Simulation summary

HSE06 + a hydrogenic model with r²SCAN's band mass gives Ta on Bi's site in rhombohedral Bi2Se3 in R-3m (remark: spin-orbit coupling matters here, and is left out; less sure for a partly filled d or f shell; this method missed its lab check) a transition level above valence band (+2/+1) of 0.84 eV, a transition level below conduction band (+2/+1) of 0.00 eV, a transition level above valence band (+1/0) of 0.84 eV and a transition level below conduction band (+1/0) of 0.00 eV.
RPBE gives V_O near the SiO₂/Si(001) interface (5.9 Å into the amorphous SiO2 from interface 1, total charge 0, reaction: Si-Si + a free H atom → Si• + H-Si, or a bridge of H) (remark: one path at one site in one model; not checked against measurements) an energy of the initial state relative to the neutral site alone and a free H atom of 0.18 eV and an energy of the final state relative to the neutral site alone and a free H atom of -0.63 eV.
PBEsol ΔSCF on r²SCAN+rVV10 geometries gives a surface Hf atom (bonded to 6 O, and to C of the adsorbate; 1.2 Å below the adsorbate-free surface's top heavy atom) beside intact adsorbed CO on bare monoclinic-phase HfO₂ (001) substrate (adsorbed at a surface density of 0.95 × 10¹⁴ per cm²) (remark: its lab check passed, but had no case like this; the surface is metastable, as it has a lower form; its calibration, in a metal, may not carry over; a bond of the surface opens; less sure for a transition metal in a compound) a core-level Hf 4f7/2 binding energy (from the vacuum level of the adsorbate-free surface, calibrated to one measured line) of 21.52 eV.
HSE06 on r²SCAN geometries predicts that an O atom (bonded to 2 Ga and 1 Zn; 3.07 Å from the defect) at interstitial H (charge -1; as a hydroxyl; nearest metals Zn at 2.5 Å, Ga at 2.5 Å, Ga at 2.6 Å, Zn at 2.9 Å and Ga at 3.1 Å) in amorphous 1:2:1 indium-gallium-zinc oxide (remark: such values missed their lab check; a learned potential made the glass; it may ionize in a larger cell; metals trap two of the electrons, and in HSE06 such forms are almost never as stable as charge +1; includes a lasting rearrangement of the glass) has a quadrupole coupling C_Q of ¹⁷O of 6.69 MHz.
PBEsol on r²SCAN geometries gives an extra V atom in amorphous Ru70Ta30 (relaxed from the largest voids, mean over sites) (remark: the same calculation in r2SCAN missed its lab check; a learned potential made the glass; some hops end in hardly any well; single hops understate the barrier to diffusion) a barrier of the easiest single hop of 1.63 eV.
r²SCAN+rVV10 gives P on N's site beside a vacancy of N in free-standing monolayer h-BN (remark: depends on the cell's size; a lower bound, as the guest's own compounds aren't counted; not checked against measurements) a formation energy when neutral (B-rich, with P from black P) of 5.54 eV and a formation energy when neutral (N-rich, with P from black P) of 10.91 eV.
r²SCAN with semicore states gives an O atom (bonded to 4 In at 2.10 to 2.42 Å) in amorphous In-Zn oxide (In:Zn = 5:1) (defect-free, quenched sample 6) (remark: such values missed their lab check; a learned potential made the glass) a quadrupole coupling C_Q of ¹⁷O of 3.63 MHz.
HSE06 on r²SCAN geometries gives an In atom (bonded to 5 O; 2.98 Å from the defect) at an O vacancy with one H 3.6 Å away (charge -1; as H on metal; the missing O was bonded to 3 In and 1 Ga; the metals nearest to the vacant site are Ga at 1.3 Å, In at 1.7 Å, In at 2.6 Å, In at 2.6 Å and In at 3.7 Å) in a-In-Ga-O (cation ratio In:Ga = 3:1) (remark: such values missed their lab check, which had only other elements; a learned potential made the glass; metals trap two of the electrons, and in HSE06 such forms are almost never as stable as charge +1) a quadrupole coupling C_Q of ¹¹⁵In of 392 MHz.
RPBE+D4 gives diffusion of the interstitial C along the coincidence interface of C54 TiSi2(001) with two sheets of graphene (matched at 1:4 surface cells, rotated by 0.1°, graphene strained by -2.8% and -3.4%, with a the shortest axis and c the longest) (remark: the same calculation in r2SCAN missed its lab check; an idealized interface; some host atoms leave their sites in the lowest form; its electronic state is unsure; its dispersion energy is unsure) a segregation energy from the same defect in bulk TiSi2 (negative if bound) of -1.46 eV.
r²SCAN predicts that bulk AlN (P63mc) in which yttrium occupies 2.78% of the aluminum positions (impurity density 1.3×10²¹ cm⁻³) (neutral dopants on a regular lattice, r2SCAN cell of the dopant-free crystal) (remark: not checked against measurements) has a mean linear lattice strain if the cell were freed of 0.584 %, a lattice strain along c if the cell were freed of 0.451 %, a lattice strain perpendicular to c if the cell were freed of 0.650 %, a linear lattice strain per dopant density of 4.37 Å³ and a calculated change in the band gap from the dopants' lattice strain alone of -0.171 eV.
r²SCAN+rVV10 with HSE06 band edges predicts that rhenium substituting for antimony (ReSb) in rhombohedral Sb₂Te₃ (remark: an unsure finite-size correction; spin-orbit coupling matters here, and is left out; less sure for a partly filled d or f shell; a lower state may be missing; a charge may not be stable; this method missed its lab check) has a transition level above valence band (+1/0) of 0.27 eV and a transition level below conduction band (+1/0) of 0.16 eV.
HSE predicts that a complex of nitrogen substituting for oxygen and a gallium vacancy defect (NO–VGa) in beta-Ga₂O₃ (4 O around the Ga site (mean 1.84 Å) and 3 Ga around the O site (mean 1.87 Å), M = 2 μ_B for charge 0, 1 μ_B for charge -1) (remark: one charge is never the lowest (negative U)) has a mass-weighted displacement ΔQ between the charge states (0/-1) of 4.28 amu^½ Å and a largest displacement of an atom between the charge states (0/-1) of 0.38 Å.
LC-ωPBE-D3(BJ)/SMD//B3LYP-D4 predicts that HF₂⁻-mediated scission of the Sn–O bond of Sn(OH)₃–OIn(OH)₂(H₂O) in water (cluster model for In/Ga/Zn/Sn oxides like IGZO and ITO) (3 extra explicit H2O, [etchant] = 1 M, incoming ligand coordinates to the metal first) (remark: this method missed its lab check; includes the metal's uptake of water; the metal may hold too few waters; forms with a further bridge, which can be much lower, were left out) has a Gibbs energy of the reactant complex relative to the separated reactants (25 °C) of -81.7 kJ/mol, a Gibbs energy of the first transition state relative to the separated reactants (Sn-F forms, 25 °C) of -55.4 kJ/mol, a Gibbs energy of the first intermediate relative to the separated reactants (with the bond whole and a new group other than water on the metal, 25 °C) of -114.1 kJ/mol and a Gibbs energy of the second transition state relative to the separated reactants (Sn-F forms, 25 °C) of -73.4 kJ/mol.
PBEsol on HSE06 geometries gives a complex of carbon substituting for oxygen and germanium substituting for zirconium (CO–GeZr) in monoclinic ZrO₂ in P2₁/c (charge -1, spin 1/2, on the O site with 4 Zr at a mean 2.21 Å, about C1 symmetry, nucleus: Ge with 3 O at 1.81 to 1.87 Å and 1 C at 1.91 Å, part of the defect, 1.91 Å from the atom with the most spin) (remark: this charge is never the stable one) a quadrupole coupling eQVzz/h of ⁷³Ge of 70.9 MHz and a net spin on the atom (in its Voronoi cell) of -0.002 electrons.
HSE predicts that magnesium substituting for gallium together with added hydrogen near the amorphous HfO₂/amorphous InGaZnO₄ interface (within non-crystalline InGaZnO₄, 3.1 Å from interface no. 1) (remark: one site in one model; one charge is only metastable; the glass itself may hold the carrier; involves a charge at which the stack's own anions bond to each other; its depth differs with its charge; this method missed its lab check) has a transition level above valence band of amorphous InGaZnO4 (+2/+1) of 2.75 eV.
HSE06 on r²SCAN geometries predicts that an In atom (bonded to 5 O; 3.90 Å from the defect) at an O vacancy holding two H (charge +2; as one H on metal and a hydroxyl; the missing O was bonded to 2 In and 2 Zn; nearest metals In at 1.9 Å, Zn at 2.1 Å, Zn at 2.2 Å, In at 2.6 Å and Zn at 3.7 Å) in amorphous 5:1:3 indium-gallium-zinc oxide (remark: such values missed their lab check, which had only other elements; a learned potential made the glass) has a quadrupole coupling C_Q of ¹¹⁵In of 298 MHz.